DFT results

Crystal	Space group	Method	net magnetic moment μ [μB/atom]
HgNi6Mn	P-6m2, No. 187	DFT (PBEsol)	0.75